Computed values

ZrSi₂ (Cmcm, orthorhombic), V_Zr–S complex, S coordinated by 2 Si + 5 Zr, Si host atoms displaced from ideal positions, incl. vacancy formation energy, references: gaseous S₂ for S, pure Zr for the removed atom by PBEsol on rescaled r2SCAN geometries (remark: not checked against measurements) -> solution energy E_sol excluding zero-point energy 3.67 eV, solution energy including r2SCAN zero-point energy 3.69 eV
RuTi (Pm-3m, cubic), F interstitial (Fᵢ), most stable position, F coordination: 2 Ru + 4 Ti, F source: F₂(g) by RPBE on rescaled r2SCAN geometries (remark: not checked against measurements) -> solution energy E_sol excluding zero-point energy 1.15 eV, solution energy including r2SCAN zero-point energy 1.18 eV
Si atom inserted into amorphous ZrB₂, inserted into the largest voids, then relaxed, average over sites by r2SCAN (remark: not checked against measurements; a learned potential made the glass) -> E_sol vs. bulk Si 0.37 eV
Nb₂N (P-31m, trigonal), Os incorporated on the N sublattice (Os(N)), most favorable crystallographically distinct site by PBEsol on r2SCAN geometries (remark: not checked against measurements) -> defect formation energy of dissolved Os, chemical potentials set by bulk Os and N₂ 7.87 eV
V atom inserted into amorphous Ni₅₀Zr₅₀, inserted into the largest voids, then relaxed, average over sites by RPBE on r2SCAN geometries (remark: not checked against measurements; a learned potential made the glass) -> E_sol vs. bulk V 0.62 eV, E_sol(TS) of the lowest-barrier hop, ref. bulk V 1.44 eV
TiSi (Pnma, orthorhombic), Al incorporated on the Si sublattice (Al(Si)) by RPBE on r2SCAN geometries (remark: not checked against measurements) -> solution energy of Al relative to bulk Al and bulk Si 0.83 eV
TaN (P-6m2, hexagonal), Re incorporated on the Ta sublattice (Re(Ta)) by PBEsol on r2SCAN geometries (remark: not checked against measurements) -> solution energy of Re relative to bulk Re and bulk Ta 3.18 eV
borosilicate glass with four B to 15 Si (modelled as Si30B8O72), one CO2 molecule, at one cell's lowest site, centred 3.32 Å from the nearest atom of the undisturbed glass, closest contact O to O 3.08 Å by rev-vdW-DF2 on r2SCAN+rVV10 geometries (remark: not checked against measurements; the glass is a bond-switching model) -> incorporation energy E_inc (free-gas reference, negative means bound) -0.39 eV
TiTaN2 (I41/amd), interstitial Ga, an ordered alloy by RPBE on r2SCAN geometries (remark: not checked against measurements; it pushes an atom of N off its site) -> E_sol(Ga) vs. bulk Ga 8.86 eV
Ni atom inserted into amorphous Si₄O₅N₂, charge state +2, E_F at midgap, averaged over the lowest-energy site of each cell by r2SCAN+rVV10 on r2SCAN geometries (remark: not checked against measurements; a learned potential made the glass) -> E_sol vs. bulk Ni 3.52 eV, dissolution energy with respect to a free Ni atom -1.33 eV
amorphous Zr2Al2O7, one Ne atom, at one cell's lowest site, centred 2.04 Å from the nearest atom of the undisturbed glass, closest contact Ne to O 2.46 Å by r2SCAN+rVV10 (remark: not checked against measurements; a learned potential made the glass; bonds of the glass change) -> incorporation energy E_inc (free-gas reference, negative means bound) 0.86 eV, ZPE correction to the solution energy 0.04 eV
vitreous TiSi₂O₆, one He atom, most favorable site in one cell, center to nearest glass atom 3.2 Å before insertion, shortest contact after insertion 3.20 Å for He–O by r2SCAN on r2SCAN+rVV10 geometries (remark: not checked against measurements; a learned potential made the glass) -> incorporation energy E_inc (free-gas reference, negative means bound) -0.01 eV
Rh atom inserted into amorphous Y₂Si₂O₇, charge state +1, E_F at midgap, averaged over the lowest-energy site of each cell by DD-PBE0 on r2SCAN geometries (remark: not checked against measurements; a learned potential made the glass) -> dissolution energy with respect to a free Rh atom -2.69 eV
RhSi (Pnma, orthorhombic), Ni incorporated on the Si sublattice (Ni(Si)), rich limits from the elemental reference phases or the onset of spontaneous vacancy formation, neglecting secondary compound phases by r2SCAN (remark: not checked against measurements) -> Ni impurity formation energy in the Rh-rich limit, referenced to bulk Ni 0.98 eV, Ni impurity formation energy in the Si-rich limit, referenced to bulk Ni 2.67 eV
an extra Ni atom in amorphous SrTiO3, charge +1, Fermi level at mid-gap, mean over cells' lowest sites by r2SCAN (remark: not checked against measurements; a learned potential made the glass) -> E_sol vs. bulk Ni 0.53 eV, dissolution energy with respect to a free Ni atom -4.06 eV
NiSi₂ (Fm-3m, cubic), Ge incorporated on the Si sublattice (Ge(Si)), rich limits from the elemental reference phases or the onset of spontaneous vacancy formation, neglecting secondary compound phases by PBEsol on r2SCAN geometries (remark: not checked against measurements) -> Ge impurity formation energy in the Ni-rich limit, referenced to bulk Ge -0.19 eV, Ge impurity formation energy in the Si-rich limit, referenced to bulk Ge 0.49 eV
silicon-rich amorphous SiN:H containing 13 at.% hydrogen (modeled as Si₅₂N₅₆H₁₆), one N2 molecule, most favorable site in one cell, center to nearest glass atom 2.39 Å before insertion, shortest contact after insertion 2.32 Å for N–H by rev-vdW-DF2 on r2SCAN+rVV10 geometries (remark: not checked against measurements; the glass is a bond-switching model; for the intact gas, which may also react with the glass) -> incorporation energy E_inc (free-gas reference, negative means bound) 0.04 eV
RuAl (Pm-3m, cubic), In incorporated on the Ru sublattice (In(Ru)) by PBEsol on r2SCAN geometries (remark: not checked against measurements) -> solution energy of In relative to bulk In and bulk Ru 1.07 eV
Ti₂AlC (P6₃/mmc, hexagonal), V_C–F complex, F coordination: 6 Ti, incl. E_f(V_C) vs. elemental C, F source: F₂ gas by r2SCAN+rVV10 on rescaled r2SCAN geometries (remark: not checked against measurements) -> solution energy E_sol excluding zero-point energy -1.37 eV, solution energy including r2SCAN zero-point energy -1.35 eV
Mo3Al (Pm-3n), Ta on Mo's site by optB86b-vdW on r2SCAN geometries (remark: not checked against measurements) -> solution energy of Ta relative to bulk Ta and bulk Mo -0.10 eV
ZrC (Fm-3m, cubic), In incorporated on the Zr sublattice (In(Zr)) by optB86b-vdW on r2SCAN geometries (remark: not checked against measurements) -> solution energy of In relative to bulk In and bulk Zr 6.09 eV
Ti₂CN (I4₁/amd, tetragonal), V_C–B complex, B coordinated by 6 Ti, vacancy formation energy included, referenced to α-rhombohedral B and elemental C by RPBE on rescaled r2SCAN geometries (remark: not checked against measurements) -> solution energy E_sol excluding zero-point energy 0.88 eV
Mg atom inserted into amorphous Si₄O₅N₂, total cell charge 0, mean over cells of the lowest-energy site by HSE06 on r2SCAN geometries (remark: not checked against measurements; a learned potential made the glass) -> dissolution energy with respect to a free Mg atom -1.92 eV
Ni₂Si (Pnma, orthorhombic), V_Si–S complex, S neighboring 9 Ni, incl. Si vacancy formation, μ_S from H₂S with H₂ as product, μ_Si from pure Si by RPBE on rescaled r2SCAN geometries (remark: not checked against measurements) -> solution energy E_sol excluding zero-point energy 2.28 eV, solution energy including r2SCAN zero-point energy 2.20 eV